First-principles data

Task: estimate the r²SCAN result for Mg$_{2}$TiB$_{6}$ (space group P6/mmm).
Answer: shear modulus 152 GPa and Young's modulus 354 GPa

Task: estimate the r²SCAN result for CdGa$_{4}$ON$_{4}$ (space group P6$_{3}$mc).
Answer: density 6.34 g/cm³, energy above competing phases 41 meV/atom and cohesive energy 4.16 eV/atom

Q: What does r²SCAN give for Cs$_{2}$InAlSe$_{4}$ (space group C2/c)?
A: The energy of formation is -1.3 eV/atom.

Q: What does the Bethe-Salpeter equation for an X-ray absorption spectrum (on r²SCAN's bands) give for nitryl fluoride (NO$_{2}$F) (space group Fmm2)?
A: The cross-section at the first peak of the F K edge by the Bethe-Salpeter equation is 3.79 Mb.

Task: estimate the r²SCAN result for CdMnVO$_{5}$ (space group Pbam).
Answer: net moment 0.0 μB/atom

Q: What does r²SCAN give for a (12$\bar{3}$2) slab of Y$_{6}$SbS$_{6}$ (space group R$\bar{3}$)?
A: The work function is 2.8 eV.

Q: What does r²SCAN give for CaCoGa$_{2}$Al$_{4}$ (space group P4/mmm)?
A: The shear modulus is 55 GPa and the Young's modulus is 136 GPa.

Task: estimate the G0W0@r²SCAN result for alpha-LiAlO2 (space group R-3m).
Answer: calculated least direct gap by G0W0 with spin-orbit coupling 10.24 eV and calculated excess of the least direct gap over the band gap by G0W0 with spin-orbit coupling 0.11 eV

Q: What does r²SCAN give for CaY$_{2}$Cu$_{15}$ (space group P6/mmm) (spin-orbit: if heavy)?
A: The phonon-limited resistivity at 300 K along the best direction is 6.49 μΩ cm, the ratio of the highest to the lowest resistivity by direction is 2.09, the phonon-limited resistivity at 77 K by Ziman's formula in r2SCAN, with any correction for spin-orbit coupling is 1.69 μΩ cm, the rise of the phonon-limited resistivity with temperature at 300 K in r2SCAN, with any correction for spin-orbit coupling is 0.357 % per K, the Drude lifetime of the electrons at 300 K in r2SCAN, with any correction for spin-orbit coupling is 15.5 fs and the plasma energy in r2SCAN, with any correction for spin-orbit coupling is 5.63 eV.

Task: estimate the r²SCAN result for SrLa3Mn4Sn4 (space group P4/nmm).
Answer: calculated band gap 0.0 eV

Task: estimate the r²SCAN+rVV10 result for LiMgIrSn (space group F$\bar{4}$3m).
Answer: calculated band gap 0.0 eV

Task: estimate the r²SCAN result for ZnSc8Hf6N15 (space group R-3m).
Answer: density 8.06 g/cm³, energy above competing phases 41 meV/atom, cohesive energy 6.78 eV/atom and states at Fermi level 0.21 per eV per atom

Q: What does r²SCAN+rVV10 give for InSn4Sb7 (space group P-3m1)?
A: The volume is 28 Å³/atom.

Task: estimate the r²SCAN result for Pd$_{8}$Zn$_{7}$ (space group Immm).
Answer: density 10.35 g/cm³, cohesive energy 3.44 eV/atom and states at Fermi level 0.249 per eV per atom

Task: estimate the r²SCAN result for silicon sesquioxide (Si$_{2}$O$_{3}$) (space group P6$_{3}$22).
Answer: volume 15 Å³/atom

Task: estimate the r²SCAN result for magnesium bismuthate (Bi$_{2}$MgO$_{6}$) (space group Pbcn).
Answer: net moment 0.0 μB/atom

Task: estimate the r²SCAN, from the Fermi surface result for Ag$_{2}$Au$_{3}$Ga (space group C2/c).
Answer: mean plasma frequency 6.68 eV

Q: What does r²SCAN give for Na$_{7}$CN$_{2}$ (space group C2/m)?
A: The shear modulus is 8 GPa and the Young's modulus is 19 GPa.

Task: estimate the HSE06 result for CuGa$_{3}$P$_{2}$S$_{2}$ (space group Pm).
Answer: calculated least direct gap 1.11 eV and calculated band gap with spin-orbit coupling 1.11 eV

Q: What does HSE06 give for NaBiSe$_{2}$ (space group C2/c)?
A: The calculated least direct gap is 1.11 eV.

Q: What does PBEsol give for Bi$_{4}$Ta$_{6}$Nb$_{12}$O$_{13}$ (space group P4/mmm)?
A: The shear modulus is 82 GPa and the Young's modulus is 211 GPa.

Q: What does an index that was given by hand give for baddeleyite-type NbON (space group P21/c) (gap: HSE06, wavelength: 248, period: 100, width: 30, height: 150) (remark: with an index that was given by hand)?
A: The wire-grid extinction ratio at 248 nm is 56.4 dB, the wire-grid transmittance at 248 nm is 41 %, the film's refractive index n at 248 nm is 2.80 and the film's extinction coefficient k at 248 nm is 1.64.

Task: estimate the r²SCAN result for a (1 1 2) slab of Y$_{2}$ScIrS$_{6}$ (space group P2$_{1}$/c).
Answer: surface energy 0.9 J/m2

Q: What does r²SCAN give for NdAc$_{3}$Be$_{4}$O$_{10}$ (space group P1)?
A: The bulk modulus is 146 GPa.